DFT results

ordered ZnSi0.5Ge0.5N2 (Pc) | DFT (PBEsol) | bulk modulus: 194 GPa
HfWTi2C4 (Pmmm) | DFT (PBEsol) | bulk modulus: 294 GPa